First-principles data

Formula & Space group & System & Method & Remark & Result \\
\hline
Mo(110), with half a layer of O in threefold hollows (2×1) & - & Ti atom (in Cl2Ti; bonded to 2 Cl, and to 2 O and Mo of the surface) of reacted TiCl4 (split into Cl2Ti (on Mo and O) and 2 × Cl (on Mo)), coverage 0.89 per nm² & RPBE ΔSCF on r²SCAN+rVV10 geometries & not checked against measurements; other products may be lower; less sure for a transition metal in a compound & XPS chemical shift of Ti 2p3/2 vs. Ti bonded to 4 Cl in TiCl4(g) (adsorbate-free surface work function added) -4.22 eV \\
c-[C(C(CH2)(CH3))CH(O)CHC(CH2)CHCH] adsorbed on Ru(0001) & - & - & RPBE//rev-vdW-DF2 & the same calculation in rev-vdW-DF2 missed its lab check & ΔEf (vs. CH4(g), H2O(g), H2(g)) 11.70 eV \\
In2O3 (Ia-3) with Mo on 6.25% of the In sites (1.9×10²¹ cm⁻³) & - & periodic array of neutral dopants, site beside 6 O, at the undoped r2SCAN lattice, site symmetry -3, no spin-orbit coupling & DFT-r2SCAN & not checked against measurements; another form is close in energy, and other methods may prefer it; dopant states pin the Fermi level, so the carrier count is an estimate & mean energy of the minority-spin Mo d level in the conduction band (above the valence band edge) 5.02 eV; bottom of the minority-spin Mo d level in the conduction band (above the valence band edge) 4.47 eV; top of the minority-spin Mo d level in the conduction band (above the valence band edge) 5.64 eV; filling of the minority-spin CB level with Mo d character 0.0 %; share on Mo of the minority-spin Mo d level in the conduction band 60 % \\
Pd & Fm-3m, #225 & N interstitial defect, another low site, N next to 6 Pd, 1.96 Å from the nearest ideal Pd site & DFT-r2SCAN & run without spin, though r2SCAN would give the crystal moments & q_Bader(N) -0.70 e; N Bader volume 6.9 Å3 \\
amorphous In-Ga oxide (In:Ga = 1:5) & - & Ga atom (neighbours O at 1.82, 1.84, 1.86 and 1.91 Å; nearest metal Ga at 3.05 Å; 3.73 Å from the defect) at an O vacancy (charge +1; the missing O was bonded to 1 In and 2 Ga; nearest metals Ga at 1.6 Å, Ga at 1.7 Å, In at 2.6 Å, Ga at 3.3 Å and In at 3.7 Å) & HSE06 on r²SCAN geometries & a learned potential made the glass; this form is never the stable one in HSE06 & integrated s spin density within the atom's PAW sphere 0.003 electrons; l = 1 projected spin population in the atom's PAW augmentation sphere 0.005 electrons; local d spin magnetization in the PAW sphere 0.001 electrons \\
OH-terminated α-cristobalite SiO2(101) with 4.9 single Si-OH groups per nm² & - & band of the antisymmetric Hf-O stretch of O bonded to two Hf (mixed with the motion of the slab's own bonds; one mode per cell) at the reacting site after the step Hf-O-H* + HfCl4 → Hf-O-HfCl3* + HCl (earlier: HfCl4 binds at O-H and loses Cl as HCl, then H2O replaces the grafted group's Cl with OH, releasing HCl (three times)), 1.6 nm² cell & rev-vdW-DF2 & not checked against measurements; the product may have lower forms; less sure, as it couples to atoms that were held & infrared intensity I⊥ (per cell, field perpendicular to the surface plane) 2.0 km/mol \\
gas-phase dissociative ionization e⁻ + Si(OMe) → Si⁺ + OCH3 + 2 e⁻ & - & - & ωB97M-V//ωB97X-D3(BJ) & not checked against measurements & thermochemical onset at 0 K 12.44 eV \\
gaseous InH2(iPr) & - & name: dihydrido(isopropyl)indium & r²SCAN-D4//ωB97X-D3(BJ) & not checked against measurements & IE_v 8.53 eV; adiabatic ionization energy 7.53 eV; E(neutral) − E(anion) with both at the neutral equilibrium geometry 0.36 eV; EA_ad 0.65 eV; first VDE of the corresponding monoanion 1.25 eV \\
amorphous SiOCN with 11% H (modelled as Si40O40N18C10H14) & - & reaction Si-C + HF → Si-F + H-C of one molecule with one Si-C bond, at one 1.88 Å bond picked as typical, with the attacked Si bonded to 2 O, 1 N and 1 C, and the leaving C to 2 H and 2 Si at angles of 106°, 106° and 129° to the bond & transition-state theory on r²SCAN+rVV10 & not checked against measurements; the glass is a bond-switching model; no tunnelling or back reaction & log10 of the frequency factor in s⁻¹ at 25 °C, zero-point term included 14.1; common logarithm of the rate constant in s⁻¹ at T = 400 °C, given a molecule neighboring the bond -1.1; log10 of the reaction rate per bond in s⁻¹ at 400 °C, in equilibrium with the gas at 1 bar -5.1; log10 of the frequency factor in s⁻¹ at 400 °C, zero-point term included 13.1; common logarithm of the rate constant in s⁻¹ at T = 900 °C, given a molecule neighboring the bond 4.7; log10 of the reaction rate per bond in s⁻¹ at 900 °C, in equilibrium with the gas at 1 bar -0.4 \\
5-layer stack of WS2 in AbA BcB AbA BcB CbC stacking & - & sites lettered from the bottom, anions in capitals & HSE06-D3(BJ) on r²SCAN+rVV10 geometries & not checked against measurements & electrostatic potential of the top vacuum region relative to the bottom one -48.5 mV; 2D electric polarization along the upward surface normal -0.429 pC/m \\
Pt-doped Cu(110) (one substitutional dopant, site 1.2 Å below the surface) & - & - & rev-vdW-DF2 & this method missed its lab check on pure metals & formation energy of substitutional Pt on the Cu site (referenced to the elemental solids) -0.59 eV; E_seg (vs. equivalent site 3.7 Å deep, negative when this site is preferred) -0.01 eV \\
acetone adsorbed on a free monolayer of MoS2 & - & coverage 0.72 per nm², intact & r²SCAN+rVV10 & not checked against measurements & adsorption energy (negative if bound) -0.35 eV \\
otherwise H-covered Si(001)-2×1 & - & reaction SiHCl3(g) → SiCl3* + H* (dissociative adsorption) at the two atoms of one dimer (bare Ge and bare Ge), 2.36 nm² cell & RPBE//r²SCAN+rVV10 & not checked against measurements & ΔE_ads before reaction (negative if bound) 0.36 eV; E(product) − E(separated reactants) -0.93 eV \\
V_O with added F near the a-SiO2/a-InGaZnO4 interface & - & 1.2 Å into the amorphous InGaZnO4 from interface 2 & DFT-HSE06 & one site in one model; includes a wider rearrangement of the stack; a lower structure may be missing; not checked against measurements & fluorine binding energy with respect to interstitial F 5.1 Å into amorphous InGaZnO4 (positive = bound), Fermi level at the valence-band maximum of amorphous InGaZnO4 -0.56 eV; EB, positive when bound, relative to interstitial F 5.1 Å deep in amorphous InGaZnO4, EF at the centre of the amorphous InGaZnO4 gap 2.06 eV \\
m-HfO2 & - & H interstitial defect neighboring a H interstitial defect, net spin 1 μB at charge +1 and 0 μB at charge 0, in a metastable form at charge 0 & HISS & one charge is never the lowest (negative U); a lower electronic state was found; such barriers missed their lab check, and real ones can be far lower & classical barrier for electron capture at charge state +1 (configuration-coordinate diagram) 0.05 eV; nonradiative electron capture barrier in the Marcus approximation, charge state +1 before capture 0.06 eV \\
gaseous IrCl3 & - & name: iridium trichloride & ωB97X-D3(BJ) & - & minimum center–ligand bond length r(Ir–Cl) 2.178 angstrom; longest center-to-ligand Ir–Cl distance 2.183 angstrom; min ∠Cl-Ir-Cl 103 degrees; widest Cl–Ir–Cl angle 154 degrees \\
non-crystalline InGaZnO4 & - & O atom (neighbours In at 2.08 Å (which has 5 O), In at 2.17 Å (5 O), In at 2.19 Å (5 O), Zn at 2.25 Å (5 O); 2.54 Å from the defect) at an O vacancy (charge +1; the missing O was bonded to 3 In and 1 Ga; nearest metals In at 2.1 Å, In at 2.3 Å, Ga at 2.3 Å, In at 2.5 Å and Ga at 3.4 Å) & LAK on r²SCAN geometries & a learned potential made the glass; it may ionize in a larger cell; this form is never the stable one in HSE06 & integrated s spin density within the atom's PAW sphere 0.007 electrons; l = 1 projected spin population in the atom's PAW augmentation sphere 0.026 electrons \\
isolated Sb⁰–Hf⁰ atom pair & - & lowest electronic state found, relative to the separate atoms & scalar-relativistic LDA & not checked against measurements; lacks spin-orbit coupling, which matters here & interaction potential at an internuclear distance of 1.1 Å 179.7 eV; interaction potential at an internuclear distance of 1.2 Å 117.6 eV; interaction potential at an internuclear distance of 1.3 Å 77.17 eV; interaction potential at an internuclear distance of 1.4 Å 50.64 eV; interaction potential at an internuclear distance of 1.5 Å 32.87 eV; interaction potential at an internuclear distance of 1.6 Å 21.06 eV \\
(CH3)3CN(a) → CH3C(CH2)(CH3)N(a) + H(a) on the Si-terminated (110) face of Mo5Si3 & - & - & harmonic transition-state theory on optB88-vdW//rev-vdW-DF2 & the same calculation in rev-vdW-DF2 missed its lab check on barriers; the barrier may be too low, as DFT didn't follow the whole path & log10(k1/s⁻¹), forward step, T = 200 °C -4.3; log10(k1/s⁻¹), forward step, T = 300 °C -1.4; log10(k1/s⁻¹), forward step, T = 400 °C 0.6; log10 of the reverse rate coefficient in s⁻¹ per surface site at 300 °C, for unit coverages of the reacting species -1.0 \\
(0001) surface of β-Si3N4 terminated by OH (6.0 nm⁻²) and NH (6.0 nm⁻²) & - & etch step (*N)2(*NH)Si(OH) + HF(g) → (*N)(*NH)SiF(OH) + *NH (HF breaking the Si-N back bond (to *N), with a neighbouring group of the surface as the proton's relay), 1.50 nm² cell & r²SCAN+rVV10 & the surface is metastable, as it has a lower form & outward dipole moment of the cell with the products adsorbed, relative to the unreacted surface 0.13 e Å \\
otherwise H-covered Si(001)-(2×1) with SB steps (rebonded) & - & reaction Sb(CH3)3(g) → Sb(CH3)2* + CH3* (dissociative adsorption) at two neighbouring rebonded atoms at a step's foot (bare Si and bare Si), 4.73 nm² cell & transition-state theory on HSE06-D3(BJ)//r²SCAN+rVV10 & r2SCAN+rVV10 missed its lab check on barriers & log₁₀ of the rate of crossing the barrier from the gas, per free site, in s⁻¹, at p = 1 Torr and T = 600 °C 2.3; log₁₀ of the rate of crossing the barrier from the gas, per free site, in s⁻¹, at p = 1 Torr and T = 800 °C 2.1; log₁₀ of the rate of crossing the barrier from the gas, per free site, in s⁻¹, at p = 1 Torr and T = 1000 °C 2.0; log10 k (s⁻¹) for barrier crossing from the adsorbed state, 400 °C 1.7; log10 k (s⁻¹) for barrier crossing from the adsorbed state, 600 °C 4.2; log10 k (s⁻¹) for barrier crossing from the adsorbed state, 800 °C 5.7 \\
gaseous ScH(vinyl)2 & - & name: hydridodivinylscandium & CCSD(T)//ωB97X-D3(BJ) & not checked against measurements & IE_v 9.29 eV; adiabatic ionisation energy to the rearranged cation 6.05 eV; E(neutral) − E(anion) with both at the neutral equilibrium geometry 0.12 eV; adiabatic electron affinity including structural rearrangement of the anion 0.32 eV; anion vertical detachment energy (after anion rearrangement) 0.71 eV \\
C & Fd-3m, #227 & divacancy, charge 0, spin 1, about C2 symmetry, nucleus: C with 3 C at 1.49 to 1.51 Å, with the most spin, mean of 2 alike & DFT-HSE06 & the ground state is unsure; may be spin-contaminated & ¹³C hyperfine tensor eigenvalue with the smallest absolute value 78.1 MHz; ¹³C hyperfine tensor eigenvalue with the second-largest absolute value 78.7 MHz; largest-magnitude principal value of the ¹³C hyperfine tensor 170 MHz; core-polarization contribution to the ¹³C isotropic hyperfine coupling constant -34.7 MHz \\
CH3CH2CH2 adsorbed on Al/Rh-terminated RhAl(110) & - & - & optB88-vdW//rev-vdW-DF2 & the same calculation in rev-vdW-DF2 missed its lab check & E_f (vs. CH4(g), H2(g)) 1.72 eV \\
gas-phase electron-impact dissociative ionization MoCl(OH) + e⁻ → OH⁺ + MoCl + 2e⁻ & - & - & PBE0-D3(BJ)//ωB97X-D3(BJ) & not checked against measurements & thermochemical onset at 0 K 16.88 eV \\
wurtzite BeO & P63mc & F on O's site & DD-RSH-CAM & this charge state isn't settled & distance between F and its nearest neighbor Be in the -3 charge state 1.58 angstrom; Δr(F) from the lattice site, q = -3 0.92 angstrom \\
wurtzite GaN with Sc on 16.7% of the cation sites, with the dopants filling whole columns along c & - & stress-free, Ga40Sc8N48 cell & DFT-r2SCAN & - & lattice parameter a 3.244 angstrom; c-axis lattice constant 5.199 angstrom \\
clean (0001)-oriented α-Al2O3 surface & - & C atom (bonded to 3 H and C; C-C 1.49 Å) of intact adsorbed acetone, coverage 0.73 per nm² & r²SCAN on r²SCAN+rVV10 geometries & less sure, as electrons probably drifted into a level that the hole pulls down & final-state Bader charge of C, including the core-hole charge -1.12 e; increase in the adsorbate's Bader electron population with the core hole (an overestimate of the charge transfer) 0.18 \\
Pt & Fm-3m, #225 & shear displacement of 1/6[11-2] across the (111) slip plane, under 2% compressive biaxial strain in the plane & DFT-r2SCAN & not checked against measurements; the energy rises all the way to the end & γus (normal relaxation only) 242 mJ/m²; u_max/u_slip on the γ-line, with relaxation only perpendicular to the slip plane 1 \\
reaction of Si(OH)3(N(SiH3)2) with HCl in water to yield SiCl(OH)3 and SiH3(NHSiH3) & - & undissociated molecules at 1 mol/L in pure water, no explicit solvent & DLPNO-CCSD(T)/CBS//B3LYP-D4 plus ωB97M-V/SMD solvation & checked against only a few measurements & ΔG_rxn at 25 °C -29.1 kJ/mol \\
gas-phase dissociative ionization e⁻ + GaMe(NCO) → Ga(NCO) + CH3⁺ + 2 e⁻ & - & - & CCSD(T)//ωB97X-D3(BJ) & not checked against measurements & thermochemical onset at 0 K 10.70 eV \\
gas-phase proton-transfer reaction SiHCl3 + (CH3)3CNH2 → SiCl3NHC(CH3)3 + H2 & - & - & ωB97X-D3(BJ) & - & entropy of activation at 298 K and 1 bar (singlet pathway, from separated reactants) -177.9 J/(mol K); zero-point energy correction to the activation enthalpy from separated reactants (singlet pathway) -7.8 kJ/mol \\